First-principles data

[DFT-r2SCAN] layered hexagonal AlN, neutral hydrogen interstitial defect (H_i), N-rich environment, 48 atoms per supercell (remark: doubtful: it includes the strain energy of another functional's geometry): formation enthalpy = 3.16 eV
[DFT (LDA)] ordered Sn0.5Si0.5O2 [Cmmm], neutral tin-on-silicon antisite (Sn_Si), 24-atom host supercell, chemical potentials taken from the elemental phases (remark: doubtful: it includes the strain energy of another functional's geometry): formation enthalpy = 3.16 eV
[DFT-PBE] Al2In3ScN6 [Cm], neutral indium-on-aluminum antisite (In_Al) (site 2 of 2), 36-atom host supercell, chemical potentials taken from the elemental phases (remark: doubtful: it includes the strain energy of another functional's geometry): formation enthalpy = 3.02 eV
[MACE-MPA-0 (machine-learned potential)] Zr3S4Se2, neutral selenium-site vacancy (V_Se) in a sheet, 27-atom host supercell, chemical potentials taken from the elemental phases: formation enthalpy = 2.06 eV
[DFT-r2SCAN] ZrHfSi2O8 [I-4m2], neutral silicon-site vacancy (V_Si) (site 1 of 2), 36-atom host supercell, chemical potentials taken from the elemental phases (remark: doubtful: it includes the strain energy of another functional's geometry): formation enthalpy = 15.77 eV
[SevenNet-0 (machine-learned potential)] Rb4STe [R-3m], neutral Rb vacancy (4-fold site), 24-atom cell, from the pure elements: formation enthalpy = 1.88 eV
[DFT-r2SCAN] CdMnTe2 [Cm], neutral Te vacancy (next to 1 Cd and 3 Mn), 32-atom cell, from the pure elements (remark: doubtful: it includes the strain energy of another functional's geometry): formation enthalpy = 3.00 eV
[DFT (LDA)] ordered CuS0.5Se0.5 [P3m1], neutral sulfur-site vacancy (V_S) (site 2 of 3), 36-atom host supercell, chemical potentials taken from the elemental phases (remark: doubtful: it includes the strain energy of another functional's geometry): formation enthalpy = 2.10 eV
[PET-MAD-S 1.6 (machine-learned potential)] ordered Hf0.5Ti0.5N [P4/mmm], neutral hydrogen interstitial defect (H_i), 32-atom host supercell, chemical potentials taken from the elemental phases: formation enthalpy = 1.61 eV
[DFT-PBEsol] Sc2O2Se [I4/mmm], neutral selenium self-interstitial (Se_i), 25-atom host supercell, chemical potentials taken from the elemental phases: formation enthalpy = 0.47 eV
[DFT-PBEsol] Si3C [P3m1], neutral silicon-site vacancy (V_Si) (site 8 of 9), C-rich environment, 36 atoms per supercell: formation enthalpy = -0.79 eV
[r2SCAN+rVV10] InScY2N4 [I-4m2], neutral yttrium-on-scandium antisite (Y_Sc), 32-atom host supercell, chemical potentials taken from the elemental phases (remark: doubtful: it includes the strain energy of another functional's geometry): formation enthalpy = 0.15 eV
[DFT-PBEsol] TlCuZrN2 [P-4m2], neutral Zr interstitial, 40-atom cell, from the pure elements (remark: doubtful): formation enthalpy = -2.86 eV
[PET-OMat-S (machine-learned potential)] eta-Mn3W3C, neutral carbon self-interstitial (C_i), 28-atom host supercell, chemical potentials taken from the elemental phases: formation enthalpy = 1.46 eV
[PET-MAD-S 1.6+D3(BJ) (machine-learned potential)] ordered WS0.5Se1.5 [P3m1], neutral sulfur-on-tungsten antisite (S_W) (next to 6 Se), 24-atom host supercell, chemical potentials taken from the elemental phases: formation enthalpy = 4.48 eV
[DFT-PBEsol] calcite-type NiCO3, neutral nickel-site vacancy (V_Ni), 40-atom host supercell, chemical potentials taken from the elemental phases (remark: doubtful): formation enthalpy = 2.10 eV
[DFT-r2SCAN] AlIn4P3As2 [Cm], neutral phosphorus-site vacancy (V_P) (next to 1 Al and 3 In), 30-atom host supercell, chemical potentials taken from the elemental phases (remark: doubtful: it includes the strain energy of another functional's geometry): formation enthalpy = 3.01 eV
[optB86b-vdW] Sn2Zr2S7Se [Cm], neutral tin-on-sulfur antisite (Sn_S) (site 2 of 5), 24-atom host supercell, chemical potentials taken from the elemental phases (remark: doubtful: it includes the strain energy of another functional's geometry): formation enthalpy = 0.62 eV
[DFT-PBEsol] Cu3Pt [Pm-3m], neutral O interstitial, 32-atom cell, Cu-rich (remark: doubtful): formation enthalpy = 0.18 eV
[DFT-PBE] RbMnSb [P4/nmm], neutral H interstitial, under -1.5% of biaxial strain in the (001) plane (on the ordered crystal's own axes), 24-atom cell, from the pure elements (remark: doubtful: it includes the strain energy of another functional's geometry): formation enthalpy = 0.44 eV
[DFT-r2SCAN] Pd2Ni2GeSi3 [Pm], neutral Ge interstitial, 32-atom cell, from the pure elements: formation enthalpy = 3.01 eV
[DFT-PBEsol] B1 LiBr, neutral bromine-site vacancy (V_Br), Br-rich environment, 54 atoms per supercell (remark: doubtful: it includes the strain energy of another functional's geometry): formation enthalpy = 4.26 eV
[PET-OMat-S (machine-learned potential)] wurtzite InN [P6_3mc], neutral lithium interstitial defect (Li_i), N-rich environment, 36 atoms per supercell: formation enthalpy = -0.07 eV
[SevenNet-0 (machine-learned potential)] TaC [I4/mmm], neutral tantalum-site vacancy (V_Ta), (001) biaxial strain ε = -1.6%, 32-atom cell, C-rich limit: formation enthalpy = 1.64 eV
[MACE-MPA-0 (machine-learned potential)] AlNi [R-3m], neutral carbon interstitial defect (C_i), Ni-rich environment, 32 atoms per supercell: formation enthalpy = 1.41 eV
[DFT-PBEsol] HfWO5 [Pmma], neutral Hf vacancy, 28-atom cell, from the pure elements: formation enthalpy = 15.97 eV
[PBEsol+D3] ordered ZnS0.2Se0.8 [Cm], neutral zinc-site vacancy (V_Zn) (site 5 of 5), 30-atom host supercell, chemical potentials taken from the elemental phases: formation enthalpy = 2.87 eV
[rSCAN] Ga2PAs [P-4m2], neutral P vacancy, 32-atom cell, from the pure elements (remark: doubtful: it includes the strain energy of another functional's geometry): formation enthalpy = 3.80 eV
[AM05] Ca3AsCl3 [Pm-3m], neutral chlorine-on-arsenic antisite (Cl_As), 28-atom host supercell, chemical potentials taken from the elemental phases (remark: doubtful: it includes the strain energy of another functional's geometry): formation enthalpy = 1.15 eV
[DFT (LDA)] Al4CdZnO8 [F-43m], neutral hydrogen interstitial defect (H_i), 28-atom host supercell, chemical potentials taken from the elemental phases (remark: doubtful: it includes the strain energy of another functional's geometry): formation enthalpy = 2.24 eV
[RPBE] Al3GaSc4N8 [Pm], neutral aluminum-site vacancy (V_Al) (site 1 of 3), 32-atom host supercell, chemical potentials taken from the elemental phases (remark: doubtful: it includes the strain energy of another functional's geometry): formation enthalpy = 6.69 eV
[WC] NiCoSi4 [R-3m], neutral cobalt self-interstitial (Co_i), 24-atom host supercell, chemical potentials taken from the elemental phases (remark: doubtful: it includes the strain energy of another functional's geometry): formation enthalpy = 0.14 eV